Calculated properties

When Ni2HfSi3 (space group C2/m, No. 12) is calculated with DFT-PBEsol, the density of states within about 0.4 eV of the Fermi level is 0.350 states/eV per atom.

We ran rMS-RPBEl on OsAcRb2O6 (space group Fm-3m, No. 225) (remark: doubtful: it includes the strain energy of another functional's geometry) and found that its formation energy is -1.64 eV per atom.

When Tl2ScRbI6 (space group R3, No. 146) is calculated with DFT-HSE06, the calculated widest gap near the Fermi level is 3.314 eV and the calculated gap between filled and empty levels is 3.314 eV.

When Pd2B(010) (space group Pnnm, No. 58) (film thickness 12.7 Å) is calculated with SG4, the work function is 4.43 eV.

When a 2D sheet of ErSCl (space group Pmmn, No. 59) (2-layer stack) is calculated with rVV10 (remark: doubtful: the run may have ended in a false, metastable or unconverged electronic or spin state), the cleavage energy is 0.81 J/m².

When CaBa2B2S6 (space group C2/m, No. 12) is calculated with DFT-r2SCAN, the electron effective mass is 0.82 electron masses.

When NiCo6Ir (space group P-6m2, No. 187) is calculated with HSEsol (remark: doubtful: the run may have ended in a false, metastable or unconverged electronic or spin state), the density of states within about 0.4 eV of the Fermi level is 0.478 states/eV per atom, the spin polarisation near the Fermi level is -55.78 % and the largest spin moment on one atom is 2.106 μB.

When Zn2Cd2S3Se(11-20) (space group R3m, No. 160) (film thickness 10.0 Å) is calculated with DFT-HSE06, the calculated smallest direct gap is 2.679 eV.

When Sc5Co2Ag (space group Fmmm) is calculated with vdW-DF3-opt1, the density of states within about 0.4 eV of the Fermi level is 1.002 states/eV per atom.

We ran HISS on PtNa2S2 (space group Cmc21, No. 36) and found that its calculated smallest direct gap is 3.411 eV.

When a Ta substitutional on W (TaW) (next to 4 Ti and 10 W) in W7Ti2 (space group P-3m1, No. 164) (1 out of 28) is calculated with rev-vdW-DF2 (remark: doubtful: it includes the strain energy of another functional's geometry), the substitution energy is 0.14 eV.

We ran DFT-r2SCAN on a 2D sheet of NiCoMnSe3 (remark: doubtful) and found that its work function is 5.15 eV.

We ran DFT-HSE06 on ZnSr2O3 (space group Pnma, No. 62) and found that its calculated widest gap near the Fermi level is 4.300 eV and its calculated gap between filled and empty levels is 4.300 eV.

We ran PET-MAD-S 1.6 (machine-learned potential) on W2Nb(10-10) (space group P-3m1, No. 164) (film thickness 7.8 Å) and found that its surface energy is 3.45 J/m².

We ran MS-PBEl on ZnPtMg (space group F-43m, No. 216) (remark: doubtful) and found that its density of states within about 0.4 eV of the Fermi level is 0.336 states/eV per atom.

We ran SOGGA on AgZn7La2 (space group Amm2, No. 38) (remark: doubtful: the cell and its end members may not have kept one structure) and found that its energy of mixing from LaZn4 and LaAg4 in the Cmcm structure is 9.735 meV/atom.

We ran mBEEF on a neutral missing Zn atom (VZn) (next to 2 Rh and 10 Zn) in Zn7Rh (space group Fm-3m, No. 225) (in the rhodium-rich limit, using a cell of 32 atoms) (remark: doubtful: it includes the strain energy of another functional's geometry) and found that its formation energy is 0.34 eV.

When Zn5S3Se2 (space group Imm2) is calculated with DFT-r2SCAN, the calculated smallest direct gap is 2.268 eV.

We ran r2SCAN-L on Mo2W3S5Se5 (space group Cm, No. 8) (remark: doubtful: it includes the strain energy of another functional's geometry) and found that its formation energy is -0.78 eV per atom.

We ran DFT-HSE06 on Sn4AgCo2 (space group R-3m, No. 166) (remark: doubtful: it includes the strain energy of another functional's geometry) and found that its formation energy is 0.15 eV per atom.

When AlRhHf(001) (space group Pnma, No. 62) (film thickness 11.2 Å) is calculated with DFT-r2SCAN, the density of states within about 0.2 eV of the Fermi level is 0.514 states/eV per atom.

When Rh3ZrGe2 (space group P63/mmc, No. 194) is calculated with DFT-HSE06, the density of states within about 0.4 eV of the Fermi level is 0.234 states/eV per atom.

When SnAg2Pd9 (space group P4/mmm, No. 123) is calculated with r2SCAN+SOC, the density of states within about 0.4 eV of the Fermi level is 0.795 states/eV per atom.

When AlRu2La2(100) (space group Immm, No. 71) (film thickness 6.0 Å) is calculated with r2SCAN+SOC (remark: doubtful: it includes the strain energy of another functional's geometry), the surface energy is 1.18 J/m².